DFT results

C$_2$Se$_2$SnTi$_3$ (#156) (at 2 GPa) was studied in SCAN, where its theoretical band gap E$_g$ equals 0.00 eV.